First-principles data

The (10-13) surface of 4H-SnS2 (P63mc) was studied in r²SCAN+rVV10, where its surface energy σ equals 0.5 J/m^2.

NbSi (Fm-3m) (treated as non-magnetic) was studied in r2SCAN, where its theoretical density equals 5.92 g/cm³, its E_coh per atom equals 5.79 eV atom⁻¹ and its DOS at E_F equals 0.63 per eV per atom.

the Mg5Sr (11-21) surface (P6/mmm) was studied in r²SCAN+rVV10, where its surface energy σ equals 0.8 J/m^2.

the AgCu2Pd2Y (2 1 1) surface (Imm2) was studied in r2SCAN, where its surface energy σ equals 1.5 J/m^2.

Within r2SCAN, a dilute Rh impurity in WNbTa (Fmm2) is found to have an E_sol(Rh) of -1.09 eV, a solution energy of Rh at the solubility limit of 0.37 eV and a volume change per Rh solute atom of -4.7 Å3.

Within r²SCAN+rVV10, the Zr2ScSb (2 1 1) surface (P42/mmc) is found to have a surface energy σ of 1.4 J/m^2.

Al5Co (I4/mcm) was studied in r2SCAN, where its mean formation energy of a set of vacancies equals 1.25 eV.

Zr2Se (Pnnm) was studied in r²SCAN+rVV10, where its B_0 equals 129 GPa.